First-principles data

We ran DFT (PBEsol) on Se<sub>O</sub> (site 3 of 5) in orthorhombic gadolinium tantalum oxide Gd<sub>3</sub>TaO<sub>7</sub> in C222<sub>1</sub> (1/28 substitution) and found that its total spin moment m<sub>s</sub> of the cell is 84 μB and its largest single-site spin moment (m<sub>max</sub>) is 6.854 μB.
We ran PET-MAD-S 1.6 (machine-learned potential) on a neutral As-on-Ga antisite (site 4 of 6) in Ga6NPAs4 in Cm (36-atom cell, from the pure elements) and found that its formation energy E<sub>f</sub> is 1.63 eV.
When the (11-20) face of rhombohedral ordered Mg<sub>0.25</sub>Hg<sub>0.5</sub>Zn<sub>0.25</sub>Te in R3m (film thickness 11.3 Å) is calculated with DFT (PBEsol), the surface energy is 0.23 J m-2.
When Hf<sub>Y</sub> in cubic YRhZn<sub>4</sub> intermetallic in F-43m (1/4 substitution) is calculated with DFT (r2SCAN) (remark: doubtful), the total spin moment m<sub>s</sub> of the cell is 0.333 μB and the largest single-site spin moment (m<sub>max</sub>) is 0.059 μB.